DD-PBE0 on HSE06 geometries gives Mg on Si's site next to interstitial Li in alpha-quartz SiO2 (P3221) (charge 0, spin 1/2, about C1 symmetry, nucleus: Si with 4 O at 1.59 to 1.67 Å, 1.67 Å from the atom with the most spin) (remark: the isotropic part lacks core polarization) a Si-29 contact hyperfine constant of 35.4 MHz and an A_dip(²⁹Si) (A∥ = A_iso + 2A_dip) of -0.77 MHz.
r2SCAN on HSE06 geometries gives the Se–Au complex (SeSi–AuSi) in silicon (charge 0, spin 1/2, about Cs symmetry, nucleus: Si with 3 Si at 2.32 to 2.33 Å and 1 Au at 2.35 Å, 2.35 Å from the atom with the most spin) (remark: sensitive to the k-mesh; the isotropic part lacks core polarization) a Si-29 contact hyperfine constant of 22.7 MHz and an A_dip(²⁹Si) (A∥ = A_iso + 2A_dip) of 0.81 MHz.
r2SCAN on HSE06 geometries gives vanadium (V, which isn't a vacancy) on Si's site next to a vacancy of Si in 4H-SiC (P63mc) (4H polytype, charge -2, spin 1/2, on the hexagonal site of Si and the quasi-cubic site of Si, about C1 symmetry, nucleus: Si with 4 C at 1.83 to 1.91 Å, 1.83 Å from the atom with the most spin, the higher in isotropic coupling's size of 2 such) (remark: the ground state is unsure; the isotropic part lacks core polarization) a Si-29 contact hyperfine constant of 29.1 MHz and an A_dip(²⁹Si) (A∥ = A_iso + 2A_dip) of 0.99 MHz.
r2SCAN on HSE06 geometries predicts that Mn on Si's site in Si2N2O (Cmc21) (charge +1, spin 1, about C1 symmetry, nucleus: Si with 1 O at 1.61 Å and 3 N at 1.71 to 1.76 Å, 3.12 Å from the atom with the most spin) (remark: the isotropic part lacks core polarization) has a Si-29 contact hyperfine constant of -7.77 MHz and an A_dip(²⁹Si) (A∥ = A_iso + 2A_dip) of -1.02 MHz.
DD-PBE0 on HSE06 geometries predicts that the Y–P complex (YHf–PSi) in hafnon (hafnium silicate) (charge -1, spin 1/2, about C1 symmetry, nucleus: Si with 4 O at 1.62 to 1.63 Å, 5.47 Å from the atom with the most spin) (remark: this charge is never the stable one; the isotropic part lacks core polarization) has a Si-29 contact hyperfine constant of -1.81 MHz and an A_dip(²⁹Si) (A∥ = A_iso + 2A_dip) of -0.23 MHz.
DD-PBE0 on HSE06 geometries predicts that Hg at the Si position (HgSi) in β-silicon nitride (charge +1, spin 3/2, about C1 symmetry, nucleus: Si with 4 N at 1.71 to 1.74 Å, 1.74 Å from the atom with the most spin, the lower in isotropic coupling's size of 2 such) (remark: the ground state is unsure; the isotropic part lacks core polarization) has a Si-29 contact hyperfine constant of 9.56 MHz and an A_dip(²⁹Si) (A∥ = A_iso + 2A_dip) of -0.11 MHz.